Task: estimate the GGA-PBEsol result for Pca2₁ Hf$_{0.5}$Zr$_{0.5}$O$_2$:N (3.12% anion-site substitution, 1.56% of O sites vacant for charge compensation) ((111) film at +2% biaxial strain, one quasi-random Hf16Zr16O61N2 cell, single domain, axis 1 the long one and 3 along the polarization as counted from fluorite) (remark: not checked against measurements).
Answer: piezoelectric tensor element e33 -1.14 C/m2, piezoelectric tensor element e31 -2.14 C/m2, piezoelectric tensor element e32 -1.65 C/m2, piezoelectric tensor element e15 -0.38 C/m2 and piezoelectric tensor element e24 0.67 C/m2

Q: What does GGA-PBEsol give for polar orthorhombic (Pca21) HfO2 with Lu on 6.25% of the cation sites and compensating vacancies on 1.56% of the O sites ((111) film at 0% biaxial strain, one quasi-random Hf30Lu2O63 cell, single domain, axis 1 the long one and 3 along the polarization as counted from fluorite) (remark: not checked against measurements)?
A: The piezoelectric tensor element e33 is -1.15 C/m2, the piezoelectric tensor element e31 is -1.29 C/m2, the piezoelectric tensor element e32 is -1.27 C/m2, the piezoelectric tensor element e15 is -0.18 C/m2 and the piezoelectric tensor element e24 is 0.66 C/m2.

Task: estimate the r²SCAN result for polar orthorhombic (Pca21) ZrO$_2$ with Ca on 6.25% of the cation sites and Ta on 12.5% of the cation sites (stress-free, one quasi-random Zr26Ta4Ca2O64 cell, single domain, axis 1 the long one and 3 along the polarization as counted from fluorite) (remark: not checked against measurements).
Answer: piezoelectric tensor element e33 -1.43 C/m2, piezoelectric tensor element e31 -2.10 C/m2, piezoelectric tensor element e32 -1.85 C/m2, piezoelectric tensor element e15 -0.21 C/m2 and piezoelectric tensor element e24 1.04 C/m2

Q: What does r²SCAN give for polar orthorhombic (Pca21) Hf0.5Zr0.5O2 with Eu on 12.5% of the cation sites and compensating vacancies on 3.12% of the O sites (stress-free, one quasi-random Hf14Zr14Eu4O62 cell, single domain, axis 1 the long one and 3 along the polarization as counted from fluorite) (remark: not checked against measurements)?
A: The piezoelectric tensor element e33 is -0.71 C/m2, the piezoelectric tensor element e31 is -0.45 C/m2, the piezoelectric tensor element e32 is -1.15 C/m2, the piezoelectric tensor element e15 is 0.13 C/m2 and the piezoelectric tensor element e24 is 0.70 C/m2.

Task: estimate the DFT-LDA result for La–Ti co-doped polar o-phase Hf$_{0.5}$Zr$_{0.5}$O$_2$ (Pca2_1) with La on 12.5% and Ti on 6.25% of cation sites, compensated by vacancies on 3.12% of O sites (stress-free, one quasi-random Hf13Zr13La4Ti2O62 cell, single domain, axis 1 the long one and 3 along the polarization as counted from fluorite) (remark: not checked against measurements; the polar phase is strongly distorted; functionals disagree widely).
Answer: piezoelectric tensor element e33 0.13 C/m2

Task: estimate the DFT-LDA result for the polar orthorhombic Pca21 phase of Hf$_{0.5}$Zr$_{0.5}$O$_2$ with selenium on 1.56% of the anion sites (stress-free, one quasi-random Hf16Zr16O63Se cell, single domain, axis 1 the long one and 3 along the polarization as counted from fluorite) (remark: not checked against measurements).
Answer: piezoelectric tensor element e33 -1.49 C/m2, piezoelectric tensor element e31 -1.17 C/m2, piezoelectric tensor element e32 -1.34 C/m2, piezoelectric tensor element e15 -0.08 C/m2 and piezoelectric tensor element e24 0.69 C/m2

Q: What does r²SCAN give for polar orthorhombic (Pca21) ZrO2 with Sn on 6.25% of the cation sites ((001) film at -2% biaxial strain, one quasi-random Zr30Sn2O64 cell, single domain, axis 1 the long one and 3 along the polarization as counted from fluorite) (remark: not checked against measurements)?
A: The piezoelectric tensor element e33 is -1.02 C/m2, the piezoelectric tensor element e31 is -1.46 C/m2, the piezoelectric tensor element e32 is -2.03 C/m2, the piezoelectric tensor element e15 is -0.18 C/m2 and the piezoelectric tensor element e24 is 0.76 C/m2.

Q: What does r2SCAN+rVV10 give for Al-doped ferroelectric ZrO$_2$ (Pca21, 12.5% cation substitution, 3.12% of O sites vacant for charge compensation) with dopants filling adjacent (001) cation planes one after another (stress-free, Zr28Al4O62 cell, single domain, axis 1 the long one and 3 along the polarization as counted from fluorite) (remark: not checked against measurements; the polar phase is strongly distorted)?
A: The piezoelectric tensor element e33 is -1.08 C/m2, the piezoelectric tensor element e31 is -1.39 C/m2, the piezoelectric tensor element e32 is -1.54 C/m2, the piezoelectric tensor element e15 is -0.14 C/m2 and the piezoelectric tensor element e24 is 0.97 C/m2.